Computed values

With RPBE//r2SCAN+rVV10, we obtain for initially clean amorphous Al2O3 after adsorption of 7.2 HF/nm² (1.11 nm² cell) (remark: a rebuilt layer, which a real surface needn't reach; one patch of a glass that a learned potential made) a shift of the vacuum level from the unmodified surface, relative to the potential deep in the slab of 0.57 eV. Calculations on gaseous BBr2(thf) (name: dibromo(tetrahydrofuran)boron) with ωB97M-V//ωB97X-D3(BJ) (remark: not checked against measurements) yield an IP_ad of 4.84 eV. Calculations on the splitting of a free TiCl3(NSi2H6) molecule into neutral TiCl2(NSi2H6) and Cl fragments with PBE0-D3(BJ)//ωB97X-D3(BJ) (remark: not checked against measurements) yield a bond dissociation energy at 0 K of 4.02 eV. With optB88-vdW//rev-vdW-DF2, we obtain for the (210) surface of HfSi (Pnma, No. 62) (outer planes as cut: Hf2/Hf2/Si2/Si2 at depths of 0.0/0.5/0.7/2.4 Å, axes: 6.9 × 3.8 × 5.2 Å) (remark: not checked against measurements) a surface energy (at mid-range chemical potentials) of 2.89 J/m^2. Calculations on a pair made of a vacancy on the nitrogen sublattice and a silicon-on-nitrogen antisite defect (V_N–Si_N) in β-Si3N4 (P6_3/m, No. 176) (on the N site with 3 Si neighbours at a mean 1.74 Å and the N site with 3 Si neighbours at a mean 1.74 Å, net spin 0 μB at charge -2 and 1 μB at charge -3) with hybrid DFT (HSE06) (remark: such energies were too low in their lab check) yield a vertical photoionization energy for electron emission from charge state -3 of 1.12 eV and an E_em for hole capture at q = -3 (vertical, if radiative) of 4.64 eV. With DD-r2SCAN, we obtain for Li on Zn's site next to Sn on In's site in InGaZnO4 (P2/m) (with its cations ordered, in its lowest form at each charge) (remark: the pair may not be bound; not checked against measurements) a charge-state +1 relaxation volume, Fermi level pinned to the valence band edge of -0.7 Å^3 and a trace of the relaxation volume tensor for q = +1, E_F at the CBM of 3.0 Å^3. Calculations on the etch step *WO2F + *F → WO2F2(g) (the W is an adatom, and takes F from the terrace) on W(110) with 3.5 F/nm² on the terrace (1.13 nm² cell) with r2SCAN+rVV10 (remark: other bonds change too; the saddle may be that of another motion) yield a ZPE correction to the activation energy of -0.01 eV. With r2SCAN on HSE06 geometries, we obtain for a hydrogen interstitial defect (H_i) in ZB GaAs (charge 0, spin 1/2, about C3v symmetry, nucleus: As with 4 Ga at 2.44 to 2.45 Å, 8.54 Å from the atom with the most spin, mean of 3 alike) (remark: this charge is never the stable one) a C_Q(⁷⁵As) of -7.67 MHz and a net spin within the atom's Voronoi cell of 0.011 electrons. With rev-vdW-DF2, we obtain for a 4-atom W cluster on bare monoclinic HfO2(-111) (lowest form found, unreacted with the surface) (remark: the same calculation in r2SCAN+rVV10 missed its lab check; rests on an intact structure that is metastable against reacting with the surface) a per-atom dissociation energy of the supported cluster into isolated adatoms of 3.03 eV, an E_detach (one atom to an isolated adatom) of 4.53 eV and a ΔE of fission into supported clusters of size 2 and 2 of 4.62 eV. With RPBE on rescaled r2SCAN geometries, we obtain for the substitutional-interstitial Si-O pair (Si on the Cu site) in Cu (Fm-3m, No. 225) (108-site supercell, 4.02 Å apart, sharing 1 host neighbour, O beside 6 Cu) (remark: not checked against measurements) a binding energy (positive for attraction) of 0.020 eV. Calculations on LiNbO3 (R3c) (LiNbO3-type structure, in tension along [10-10], other stresses relaxed) with DFT (r2SCAN) yield a lateral strain normal to both the tensile axis and [-12-10] at 1% elongation of -0.2 %, a lateral strain normal to both the tensile axis and [-12-10] at 2.5% elongation of -0.5 %, a lateral strain normal to both the tensile axis and [-12-10] at 5% elongation of -0.9 %, a lateral strain normal to both the tensile axis and [-12-10] at 7.5% elongation of -1.1 %, a lateral strain normal to both the tensile axis and [-12-10] at 8.8% elongation of -1.2 % and a lateral strain normal to both the tensile axis and [-12-10] at 10% elongation of -1.2 %. With hybrid DFT (HSE06), we obtain for Ti on Hf's site in a stack of amorphous HfO2 between Ti3AlC(001) electrodes (2.2 Å from the electrode's outer plane at interface 1, at a site bonded to 1 Al + 5 O, 7.2×10¹³ per cm²) (remark: one site in one model; includes a false magnetism of the electrode) a defect-induced gain in Bader electrons of the electrode of -0.22 and a titanium Bader charge of 1.77 e. With ωB97M-V/C-PCM//B3LYP-D4, we obtain for Ge–H bond cleavage in GeF3-H by HF in aqueous solution (3 further explicit waters, etchant at 1 mol/L, associative path) (remark: this method missed its lab check; ωB97M-V's barriers for Ge and SiGe are far above those from measured etch rates) a free energy of activation ΔG_act (25 °C, max. rise from reactants or any prior minimum) of 83.2 kJ mol⁻¹ and a base-10 logarithm of the per-bond Eyring rate in s⁻¹ at 25 °C and an etchant concentration of 1 mol L⁻¹ of -1.8. With rev-vdW-DF2//r2SCAN+rVV10, we obtain for the reaction Ru(tmm)(CO)3 → Ru(tmm)(CO)2* + CO (Ru(tmm)(CO)3 = tricarbonyl(trimethylenemethane)ruthenium) at a full inhibitor layer of acetic acid (bound by AcOH + OH* → C2H3O2* + H2O; 3.8 per nm²), less one molecule per cell, on disordered RuO2 layer on Ru(0001), with 3.8 OH per nm² (a model of ruthenium's native oxide) (1.57 nm² cell) (remark: not checked against measurements; from a constrained structure, not a true saddle; its electronic state is in doubt; one patch of a glass that a learned potential made; the reference layer relaxed to a lower form; the true top may be higher) a ΔE‡ relative to the separated reactants of 0.93 eV, an activation energy E_a referenced to the adsorbed state of 1.54 eV and a ΔE_TS, inhibited minus uninhibited surface, each at its best site of 0.34 eV. With ωB97M-V//ωB97X-D3(BJ), we obtain for the gas-phase dissociation AlH2(OtBu)⁺ → AlH2⁺ + OtBu (remark: not checked against measurements) an energy change on dissociation at 0 K of 2.74 eV. With PBE0-D3(BJ)//ωB97X-D3(BJ), we obtain for the gas-phase dissociative electron attachment e⁻ + RuCl2Br → RuClBr + Cl⁻ (remark: not checked against measurements) a 0 K thermochemical threshold energy of -0.99 eV. With PBE0-D3(BJ), we obtain for the gas-phase reaction Pt(EtCp)Me3 → PtMe3 + EtCp a shortest Pt–C bond distance to the departing ligand in the reactant of 2.303 Å, a longest Pt–C distance to the leaving group in the reactant of 2.328 Å, a total Wiberg-Mayer bond index to the leaving ligand of 0.84, a q_Bader(leaving ligand) in the reactant of -0.16 e and an electronic bond dissociation energy without fragment relaxation of 462 kJ mol⁻¹. Calculations on a parallel bilayer of SnS2 on ZrS2 midway between AbC AbC and AbC BcA stacking (sites lettered from the bottom, anions in capitals, strained to a common lattice) with rev-vdW-DF2 (remark: not checked against measurements) yield an electrostatic potential difference (vacuum above minus vacuum below) of -13.3 mV. With transition-state theory on HSE06-D3(BJ)//r2SCAN+rVV10, we obtain for the reaction Ru(acac)2(CO)2 → Ru(acac)2(CO)* + CO (Ru(acac)2(CO)2 = bis(acetylacetonato)dicarbonylruthenium) on a-MoO3 with 4.1 OH/nm² (Mo native oxide model) (1.46 nm² cell, gas at 10 Pa) (remark: r2SCAN+rVV10 missed its lab check on sticking probabilities; an upper limit; from a constrained structure, not a true saddle; its electronic state is in doubt; one patch of a glass that a learned potential made; with estimated vibrations) a log10 of the net rate per site in s⁻¹ at 150 °C, for this reaction in the absence of competing ones of -11.8, a log10 of the net rate per site in s⁻¹ at 250 °C, for this reaction in the absence of competing ones of -10.4, a log10 of the net rate per site in s⁻¹ at 350 °C, for this reaction in the absence of competing ones of -9.5 and a log10 of the net rate per site in s⁻¹ at 450 °C, for this reaction in the absence of competing ones of -8.7. With ωB97M-V/SMD//B3LYP-D4 with no outer waters and a literature proton hydration energy, we obtain for the aqueous equilibrium [MoOCl(OH)3(H2O)]⁻ ⇌ [MoO2Cl(OH)2]²⁻ + H2O + H⁺ (remark: this method missed its lab check; the method's mean absolute error on like measurements is 4.1 log units) an acid dissociation constant (pKa) at 25 °C of 12.7 and a Δ_rG° at 25 °C of 72.3 kJ mol⁻¹. With ωB97M-V without VV10//ωB97X-D3(BJ), we obtain for gaseous CuEt (name: ethylcopper) (remark: not checked against measurements) a static isotropic electronic polarizability α_iso of 8.91 Å^3. With DFT (r2SCAN), we obtain for an oxygen interstitial defect (O_i) in CaAl4 (I4/mmm, No. 139) (remark: not checked against measurements) a formation energy relative to the most stable O site in the extreme Al-rich limit, where a native defect has zero formation energy of 0.00 eV, a formation energy relative to the most stable O site in the extreme Ca-rich limit, where a native defect has zero formation energy of 0.32 eV and a relative formation energy of O (most stable site = 0) at chemical potentials midway between the two limits of 0.00 eV. Calculations on a silver interstitial defect (Ag_i) in TaC (Fm-3m, No. 225) with optB86b-vdW on r2SCAN geometries (remark: not checked against measurements; it pushes an atom of C off its site) yield an E_sol(Ag) vs. bulk Ag of 10.41 eV. With LAK on r2SCAN geometries, we obtain for a Zn atom (neighbours O at 1.97, 1.99, 2.00 and 2.03 Å; nearest metal Zn at 2.82 Å; 2.4 Å from the defect) at an O vacancy (charge +1; the missing O was bonded to 2 Ga and 1 Zn; nearest metals Ga at 1.1 Å, Ga at 2.1 Å, Zn at 2.4 Å, Zn at 3.1 Å and Zn at 3.6 Å) in amorphous In-Ga-Zn-O (In:Ga:Zn = 1:3:6) (remark: a learned potential made the glass; this form is never the stable one in HSE06) a s-orbital spin population in the atom's PAW sphere of -0.002 electrons, a p spin population ρ_p inside the atom's PAW sphere of -0.002 electrons and a net spin of d character in the atom's projector augmented-wave sphere of 0.001 electrons.